CdCaSi2O6 (C2/c) by LDA -> Cd–neighbour distance averaged over the 6 closest atoms 2.244 Å
ordered Cd0.75Hg0.25SbS2Cl (Pm) by PBE -> Cd–neighbour distance averaged over the 6 closest atoms 2.737 Å, Hg–neighbour distance averaged over the 6 closest atoms 2.829 Å
Ca3CdC4O12 (P-1) by r2SCAN -> Cd–neighbour distance averaged over the 6 closest atoms 2.322 Å